DFT results

α-cristobalite SiO2(101) with 4.9 single Si-OH groups per nm², reaction O-AlMe(OiPr)* + O3 → O-Al(OiPr)(OOOMe)* (oxidant's insertion; following O-H* + AlMe2(OiPr) → O-AlMe(OiPr)* + CH4; the grafted Al is bonded to one O and one OH of the surface), 1.63 nm² cell by transition-state theory on rev-vdW-DF2//r2SCAN+rVV10 (remark: not checked against measurements; a barrierless path may exist; a lower path may exist; one determinant describes ozone poorly) -> common logarithm of the barrier-crossing frequency per free site, in s⁻¹, from the gas at 1 Torr and 100 °C 3.6, common logarithm of the barrier-crossing frequency per free site, in s⁻¹, from the gas at 1 Torr and 200 °C 3.2, common logarithm of the barrier-crossing frequency per free site, in s⁻¹, from the gas at 1 Torr and 300 °C 3.1, common logarithm of the barrier-crossing frequency per free site, in s⁻¹, from the gas at 1 Torr and 400 °C 3.0, log10 of the rate coefficient in s⁻¹ for crossing the barrier out of the adsorbed state at 100 °C 11.1, log10 of the rate coefficient in s⁻¹ for crossing the barrier out of the adsorbed state at 200 °C 11.3
otherwise H-terminated Si(111), reaction SiHCl3(g) → SiHCl2* + Cl* (dissociative adsorption) at two neighbouring top atoms (bare Si and bare Si), 1.15 nm² cell by transition-state theory on RPBE//r2SCAN+rVV10 (remark: r2SCAN+rVV10 missed its lab check on barriers) -> common logarithm of the barrier-crossing frequency per free site, in s⁻¹, from the gas at 1 Torr and 400 °C -2.9, common logarithm of the barrier-crossing frequency per free site, in s⁻¹, from the gas at 1 Torr and 600 °C -1.8, common logarithm of the barrier-crossing frequency per free site, in s⁻¹, from the gas at 1 Torr and 800 °C -1.1, common logarithm of the barrier-crossing frequency per free site, in s⁻¹, from the gas at 1 Torr and 1000 °C -0.6